{"formula": "unmodified aluminum (111)", "case": "ordered monolayer of the phosphonic acid C12H27O3P (R-PO(OH)2 → RPO3H* + ½ H2, R = dodecyl), 4.84 molecules per square nanometre, with 1 in the computational cell", "xc": "r2SCAN+rVV10 on rev-vdW-DF2 geometries", "remark": "not checked against measurements; a thicker slab binds a little more weakly", "average reaction energy per adsorbate (uncoated surface and gas as reference, negative = favourable) [eV]": -3.42}
{"formula": "amorphous indium gallium zinc oxide with an atomic ratio of In:Ga:Zn = 3:1:1", "case": "O atom (neighbours Zn at 1.89 Å (which has 4 O), In at 2.19 Å (6 O), In at 2.21 Å (5 O), In at 2.27 Å (5 O); 3.0 Å from the defect) at an O vacancy (charge 0; the missing O was bonded to 3 In and 1 Zn; nearest metals In at 2.0 Å, In at 2.1 Å, Zn at 2.5 Å, In at 2.7 Å and Zn at 2.9 Å), broadening of 1 eV, energy axis shifted so the ZnO peak matches experiment", "xc": "LAK with a full core hole on r2SCAN geometries", "remark": "such values missed their lab check; a learned potential made the glass; it may ionize in a larger cell", "photon energy at which the O K-edge absorption cross section first reaches 0.25 Mb [eV]": 531.35, "centroid energy of the O K-edge absorption spectrum between 528 and 548 eV [eV]": 537.83, "O K-edge XANES peak energy (peak 1 of 2) [eV]": 533.7, "hν at the 2nd of 2 O K-edge absorption maxima [eV]": 538.0}
{"formula": "gallium zinc oxide (amorphous, 2 Ga per 1 Zn)", "case": "O atom (bonded to 2 Ga and 1 Zn; 2.53 Å from the defect) at interstitial H (charge -1; as a hydroxyl; nearest metals Ga at 2.4 Å, Zn at 2.4 Å, Zn at 2.5 Å, Ga at 3.0 Å and Ga at 3.4 Å)", "xc": "r2SCAN meta-GGA", "remark": "not checked against measurements; a learned potential made the glass; metals trap two of the electrons; includes a lasting rearrangement of the glass; without the cell's charged background, about 0.2 eV higher per unit of positive charge; with the core hole its sign may differ", "initial-state chemical shift of the O 1s binding energy from its mean in the defect-free film [eV]": -0.26, "ΔEB(O 1s, initial state) with respect to the same site in the defect-free cell [eV]": -0.51}
{"formula": "cubic Y2O3", "sg": "Ia-3", "case": "N on O's site next to N on O's site, charge +1, spin 1/2, about C2 symmetry, nucleus: O with 4 Y at 2.25 to 2.32 Å, 3.56 Å from the atom with the most spin, mean of 2 alike", "xc": "PBEsol on HSE06 geometries", "isotropic hyperfine parameter a for ¹⁷O [MHz]": -0.20, "¹⁷O anisotropic hfi parameter (A∥ − a)/2 [MHz]": 0.39, "¹⁷O quadrupole coupling constant [MHz]": -0.61, "spin density integrated over the atom's Voronoi cell [electrons]": 0.003}
{"formula": "coherent, periodic (110) multilayer of perovskite-phase SrTiO3 and SrHfO3", "case": "alternating slabs 3 and 1 cation planes thick, cell and ions relaxed without stress, sp. gr. P21, pseudocubic axes ordered a ≤ b", "xc": "r2SCAN+rVV10", "remark": "not checked against measurements", "lattice constant a [Å]": 3.922, "b-axis lattice constant [Å]": 3.960, "c [Å]": 3.971, "volume per formula unit [Å^3]": 61.66, "mean octahedron–anion–octahedron bond angle [°]": 167.6, "largest cell-angle deviation Δθ_max from 90° [°]": 0.1}
{"formula": "interstitial H in amorphous Sn-Zn oxide (Sn:Zn = 1:2)", "case": "154-atom sample no. 4, Fermi level at the conduction band minimum, against ½H2", "xc": "r2SCAN meta-GGA", "remark": "a learned potential made the glass; the activation energy is too high, to judge by measurements on In-Ga-Zn oxides", "ΔEf(min) + ΔEm(long-range) for charge state +1 [eV]": -0.22}
{"formula": "amorphous In-Zn oxide (In:Zn = 2:1)", "case": "O atom (bonded to 3 In and 1 Zn; 3.04 Å from the defect) at an O vacancy with one H 2.8 Å away (charge -1; as H on metal; the missing O was bonded to 3 In; the metals nearest to the vacant site are In at 1.4 Å, Zn at 2.0 Å, Zn at 2.4 Å, In at 2.5 Å and Zn at 3.2 Å)", "xc": "r2SCAN meta-GGA", "remark": "such values missed their lab check; a learned potential made the glass; the structure isn't a minimum in HSE06; it may ionize in a larger cell; metals trap two of the electrons, and in HSE06 such forms are almost never as stable as charge +1; the sign means little, as η is near 1", "C_Q (e²qQ/h) of ¹⁷O [MHz]": -3.05, "asymmetry parameter η of the electric field gradient tensor": 0.94}
{"formula": "fluorine-terminated silicon (110) with one Si-F bond per top-layer atom", "case": "etch step (*Si)(*SiF)SiF2 + H(g) → (*SiF)SiHF2 + *Si• (H• breaking the Si-Si back bond; once the site has reacted with 1 F2), supercell cross-section 1.25 nm²", "xc": "r2SCAN+rVV10", "zero-point vibrational energy (ZPVE) contribution to the reaction energy from isolated reactants to product [eV]": 0.21}
{"formula": "4H-silicon carbide", "case": "Be substituting for Si complexed with Mg substituting for Si, lowest formation energy configuration for each q", "xc": "HSE06 hybrid DFT", "remark": "the spin is unsure; it may have changed its form; not checked against measurements", "thermodynamic transition level ε(0/-1) relative to the valence band maximum under -2% biaxial strain in the (001) plane [eV]": 0.540}
{"formula": "CaF2", "sg": "Fm-3m", "case": "interstitial Pt", "xc": "DD-RSH-CAM", "remark": "a lower state may be missing; the guest may have taken a host atom's site; spin-orbit coupling matters here, and is left out; less sure for a partly filled d or f shell; the carriers may be the host's own; a charge may not be stable; the host's gap may be too wide; this method missed its lab check", "(4+/3+) transition level above the valence band [eV]": 4.72, "(4+/3+) transition level below the conduction band [eV]": 8.62}
{"formula": "IrAl3", "sg": "P6_3/mmc", "case": "free-standing (10-10) nanofilm (thickness 1.2 nm), 10-atomic-layer slab, Al termination on both surfaces, 300 K, current ∥ [1-210]", "xc": "PBEsol on rescaled r2SCAN geometries", "remark": "not checked against measurements; partly reconstructed from the ideal cut", "width-normalized ballistic conductance [G₀/nm]": 5.50, "G_ballistic/A [×10¹⁵ S/m²]": 0.355, "specific ballistic conductance (G/A) divided by its bulk value": 1.32, "bulk-normalized conductivity (CRTA, same τ as bulk)": 1.11}
{"formula": "silicon carbodiimide nitride", "sg": "Aea2", "case": "Br substituting for N, site 8b, first coordination shell 1 × C, average site–C distance 1.21 Å", "xc": "DD-RSH-CAM", "nearest-neighbour distance dNN of Br (neighbour: C), charge +2 [Å]": 1.73, "bromine displacement from the lattice site in the +2 charge state [Å]": 1.60, "nearest-neighbour distance dNN of Br (neighbour: Si), charge 0 [Å]": 2.18, "bromine displacement from the lattice site in the 0 charge state [Å]": 0.76}
{"formula": "indium gallium oxide (amorphous, 3 In per 1 Ga)", "case": "In atom (neighbours O at 2.09, 2.10, 2.11, 2.14, 2.19 and 2.63 Å; nearest metal In at 3.22 Å; 3.15 Å from the defect) at interstitial H (charge +1; as a hydroxyl; nearest metals Ga at 2.5 Å, In at 2.5 Å, In at 2.6 Å, In at 2.6 Å and In at 3.1 Å)", "xc": "LAK on r2SCAN geometries", "remark": "such values missed their lab check, which had only other elements; a learned potential made the glass", "¹¹⁵In nuclear quadrupole coupling constant (C_Q) [MHz]": 173, "asymmetry parameter η of the electric field gradient tensor": 0.23}
{"formula": "W6 cluster adsorbed on the clean (001) surface of monoclinic WO3", "case": "minimum-energy configuration found, non-reacted with the surface", "xc": "DFT (PBEsol)", "remark": "the same calculation in r2SCAN+rVV10 missed its lab check; may include a change of the surface itself; an atom lies within the surface; includes the cost of raising sunken adatoms to the surface; rests on an intact structure that is metastable against reacting with the surface", "binding energy per atom relative to isolated adatoms (positive = bound) [eV]": -0.50, "reaction energy for cluster(N) → cluster(N−1) + isolated adatom, all adsorbed [eV]": -0.70}
{"formula": "reaction of ReCl5 with HI to form ReCl4I and HCl in the gas phase", "xc": "transition-state theory with Eckart tunneling on PBE0-D3(BJ)//ωB97X-D3(BJ) (ωB97X-V for some structures)", "remark": "the same calculation in ωB97M-V missed its lab check on rates; strong spin-orbit coupling is left out", "log10 k at 100 °C (high-pressure limit, k in cm³ molecule⁻¹ s⁻¹)": -14.3, "log10 k at 200 °C (high-pressure limit, k in cm³ molecule⁻¹ s⁻¹)": -14.0, "log10 k at 300 °C (high-pressure limit, k in cm³ molecule⁻¹ s⁻¹)": -13.8, "log10 k at 400 °C (high-pressure limit, k in cm³ molecule⁻¹ s⁻¹)": -13.6}
{"formula": "bare α-Al2O3(0001)", "case": "ligand transfer O* + COF2 → O-COF* + F*, which hands F to a top Al atom (originally bonded to 3 O), 1.37 nm² cell", "xc": "r2SCAN+rVV10", "product-state length of the new F-Al bond [Å]": 1.67, "product-state length of the new C-O bond [Å]": 1.27}
{"formula": "amorphous indium gallium zinc oxide with an atomic ratio of In:Ga:Zn = 2:3:1", "case": "O atom (bonded to 2 In, 1 Ga and 1 Zn; to 1 In, 1 Ga and 1 Zn without the defect; 3.53 Å from the defect) at interstitial H (charge -1; as a hydroxyl; nearest metals Zn at 2.4 Å, Ga at 2.6 Å, In at 2.7 Å, In at 2.8 Å and Ga at 3.0 Å)", "xc": "HSE06 on r2SCAN geometries", "remark": "such values missed their lab check; a learned potential made the glass; it may ionize in a larger cell; metals trap two of the electrons, and in HSE06 such forms are almost never as stable as charge +1; the sign means little, as η is near 1", "C_Q (e²qQ/h) of ¹⁷O [MHz]": 2.07}
{"formula": "non-crystalline GeS2", "case": "one Kr atom, lowest-energy solute site in one amorphous cell, centred 3.81 Å from the nearest atom of the solute-free host, minimum solute–host separation r(Kr–S) = 3.82 Å", "xc": "PBE0-D3(BJ) on r2SCAN+rVV10 geometries", "remark": "not checked against measurements; a learned potential made the glass", "solution energy (relative to the free gas, negative if bound) [eV]": -0.33}
{"formula": "bilayer of PtSSe (Se-Pt-S from the bottom) on PtSSe (S-Pt-Se from the bottom) sliding from AbC AcB to AbC BaC stacking", "case": "stacking listed bottom to top, anions in uppercase", "xc": "HSE06-D3(BJ) on r2SCAN+rVV10 geometries", "remark": "not checked against measurements", "change in the potential step ΔV = V(vacuum above) − V(vacuum below) [mV]": -154.1, "switchable P_2D (half the absolute change in vertical dipole per area) [pC/m]": 0.682}
{"formula": "rhombohedral perovskite lanthanum aluminate", "case": "Al-site vacancy, overall spin moment 2 μB when the defect charge is +1, 1 μB when it is 0, metastable arrangement when it is 0", "xc": "HSE06 hybrid DFT", "remark": "the same atoms are lower as another defect; the carrier changes its orbital on the way; from an extrapolated curve; such barriers missed their lab check, and real ones can be far lower", "classical barrier for electron capture at charge state +1 (configuration-coordinate diagram) [eV]": 1.72, "classical barrier for hole capture at charge state 0 (configuration-coordinate diagram) [eV]": 0.04}
{"formula": "boundary diffusion of F in hcp Ru along the (10-12)[1-210] symmetric tilt boundary", "xc": "r2SCAN meta-GGA", "remark": "this method missed its lab check", "diffusion barrier of the F_RuV_Ru pair along [1-210] [eV]": 2.21, "diffusion barrier of the F_RuV_Ru pair along [10-1-1] [eV]": 2.86, "migration activation energy Em of the F interstitial along [1-210] [eV]": 0.61, "migration activation energy Em of the F interstitial along [10-1-1] [eV]": 2.65}
{"formula": "monoclinic ZrO2(-111) hydroxylated to 4.5 bridged OH groups/nm²", "case": "surface Zr atom (bonded to 6 O, and to O of the adsorbate; 1.8 Å below the adsorbate-free surface's top heavy atom) beside the adsorbed product of the step O-Zr(C5H5)(NMe2)2* + O3 → O-Zr(C5H5)(NMe2)(NMeCH2-OOOH)* (earlier: ZrCp(NMe2)3 binds at O-H and loses NMe2 as HNMe2), adsorbed at an areal density of 0.75/nm²", "xc": "HSE06 ΔSCF on r2SCAN+rVV10 geometries", "remark": "its lab check passed, but had no case like this; the product may have lower forms; less sure for a transition metal in a compound", "Zr 3d5/2 core-level shift with respect to the substrate line [eV]": 0.27}
{"formula": "InAlP2:C (space group P-4m2) with C substituting 3.12% of P, [C_P] = 6.8×10²⁰ cm⁻³", "case": "ordered-alloy model without spin-orbit coupling, periodic arrangement of neutral dopant atoms, undoped bulk r2SCAN cell dimensions", "xc": "HSE06 on r2SCAN geometries", "remark": "not checked against measurements", "VBM shift upon doping, with host-core alignment [eV]": 0.092, "spectral weight retained by the valence band edge [%]": 99, "C character of the VBM [%]": 2.5, "EC(doped) − EC(undoped) with the host cores aligned [eV]": 0.052, "retained spectral weight at the conduction band minimum (CBM) [%]": 99, "percentage contribution of carbon to the conduction band minimum (CBM) [%]": 1.3}
{"formula": "unmodified tungsten (110)", "case": "ordered monolayer of the carboxylic acid C12H25NO2 (R-COOH → RCOO* + ½ H2, R = 11-aminoundecyl), 4.72 molecules per square nanometre, with 1 in the computational cell", "xc": "rev-vdW-DF2", "remark": "this kind of calculation missed its lab check; a carboxylate has bent over, and binds through its carbon too", "z_max(molecules) − z_max(uncoated surface), excluding H atoms [Å]": 14.3}